Calculated properties

| Compound | Space group | Method | Remark | Result |
|---|---|---|---|---|
| LaCu₂(0001)/CeO₂(111) | - | r2SCAN+rVV10 | this method failed a lab check: work of separation | ideal work of separation 1.97 J/m² |
| P4/nmm TaMoN(001) on Pn-3m SiC2N4(100) | - | r2SCAN+rVV10 | - | minimum interfacial distance 2.24 Å |
| Fm-3m LaBi(100) on Fd-3m LaNi2(100) | - | r2SCAN+rVV10 | - | ideal work of separation 1.48 J/m²; minimum interfacial distance 2.64 Å; work function of LaBi minus that of LaNi₂ 0.361 eV |
| MoTe2 on PtTeS | - | r2SCAN+rVV10 | unreliable, as it has next to no gap | interlayer binding energy 17.3 meV Å⁻²; separation between the two sheets 3.46 Å; interface dipole Δ -0.495 eV |
| Al alloyed with C (T = 750 K) | - | r²SCAN | - | free energy of solute segregation to grain boundaries -0.471 eV; strongest segregation energy -0.771 eV; change in crystal volume due to one solute atom 6.55 Å3 |
| SiSe₂(010)/LuNiSb(110) heterointerface | - | r2SCAN+rVV10 with HSE06 band edges | - | valence band offset E_v(SiSe₂) − E_v(LuNiSb) -1.47 eV; conduction band offset E_c(SiSe₂) − E_c(LuNiSb) 0.838 eV |
| F-43m BP(111)B on P63/mmc BN(0001) | - | r2SCAN+rVV10 | - | ideal work of separation 0.342 J/m²; minimum interfacial distance 3.00 Å; interface dipole Δ 0.431 eV |
| ε-GaSe(0001)/Lu₂Si₂O₇(110) heterointerface | - | r2SCAN+rVV10 with HSE06 band edges | - | valence band offset E_v(GaSe) − E_v(Lu₂Si₂O₇) 2.37 eV; conduction band offset E_c(GaSe) − E_c(Lu₂Si₂O₇) -2.58 eV |
| Hf3Ta2Ge3 | P63/mcm | r2SCAN+rVV10 | - | modulus of elasticity in shear 71 GPa; Young's modulus 186 GPa |
| tetragonal HfO₂(101)/BaPdS₂(110) heterointerface | - | r2SCAN+rVV10 with HSE06 band edges | - | valence band offset E_v(HfO₂) − E_v(BaPdS₂) -2.90 eV; conduction band offset E_c(HfO₂) − E_c(BaPdS₂) 2.20 eV |
| MoP(0001)/PdS₂(001) | - | r2SCAN+rVV10 | - | minimum interfacial distance 2.36 Å; interface dipole Δ -0.679 eV |
| BaHfN₂(001)/MgGeP₂(001) | - | r2SCAN+rVV10 | - | minimum interfacial distance 1.72 Å |